DFT results

crystal & space group & functional & result \\
\hline
C13H10ClN3O3 & P-1 & r2SCAN+rVV10 & electron density-of-states effective mass 6.3 m_e; conduction band effective density of states N$_{c}$ at room temperature 4e+20 cm^-3; CB1–CB2 separation 0.10 eV; hole eff. mass 2.3 m_e; density-of-states mass m$_{d}$* for holes 3.0 m_e; N$_{v}$ at room temperature 1.3e+20 cm^-3 \\
GdAsTe & #62 & r2SCAN+rVV10 & electron density-of-states effective mass 0.36 m_e; conduction band effective density of states N$_{c}$ at room temperature 5.4e+18 cm^-3; energy offset of the next same-spin conduction band 0.00 eV; hole eff. mass 0.40 m_e; density-of-states mass m$_{d}$* for holes 1.2 m_e; N$_{v}$ at room temperature 3.4e+19 cm^-3 \\
PdTe$_{2}$O$_{5}$ & #15 & r2SCAN+rVV10 & electron density-of-states effective mass 6.8 m_e; conduction band effective density of states N$_{c}$ at room temperature 4.4e+20 cm^-3; CB1–CB2 separation 0.57 eV; hole eff. mass 3.8 m_e; density-of-states mass m$_{d}$* for holes 6.7 m_e; N$_{v}$ at room temperature 4.4e+20 cm^-3 \\
ZnInAlSe4 & I-4 & r2SCAN+rVV10 & electron density-of-states effective mass 0.19 m_e; conduction band effective density of states N$_{c}$ at room temperature 2.1e+18 cm^-3; CB1–CB2 separation 0.88 eV; hole eff. mass 0.76 m_e; density-of-states mass m$_{d}$* for holes 2.4 m_e; N$_{v}$ at room temperature 9.1e+19 cm^-3 \\
TiSb(PO$_{4}$)$_{3}$ & #161 & DFT (r2SCAN) & electron density-of-states effective mass 2.5 m_e; conduction band effective density of states N$_{c}$ at room temperature 9.7e+19 cm^-3; CB1–CB2 separation 0.00 eV; hole eff. mass 2.6 m_e; density-of-states mass m$_{d}$* for holes 2.6 m_e; N$_{v}$ at room temperature 1e+20 cm^-3 \\
K$_{2}$ICl & #166 & r2SCAN+rVV10 & electron density-of-states effective mass 0.40 m_e; conduction band effective density of states N$_{c}$ at room temperature 6.4e+18 cm^-3; CB1–CB2 separation 1.79 eV; hole eff. mass 2.6 m_e; density-of-states mass m$_{d}$* for holes 5.4 m_e; N$_{v}$ at room temperature 3.1e+20 cm^-3 \\
Na$_{2}$TmSbTe$_{4}$ & #10 & r2SCAN+rVV10 & electron density-of-states effective mass 0.27 m_e; conduction band effective density of states N$_{c}$ at room temperature 3.5e+18 cm^-3; CB1–CB2 separation 0.79 eV; hole eff. mass 0.35 m_e; density-of-states mass m$_{d}$* for holes 0.47 m_e; N$_{v}$ at room temperature 8.1e+18 cm^-3 \\
K$_{2}$TlNpF$_{8}$ & #119 & DFT (r2SCAN) & electron density-of-states effective mass 8.9 m_e; conduction band effective density of states N$_{c}$ at room temperature 6.7e+20 cm^-3; energy offset of the next same-spin conduction band 0.34 eV; spin splitting between the conduction band edges 1.38 eV; hole eff. mass 4.3 m_e; density-of-states mass m$_{d}$* for holes 4.5 m_e \\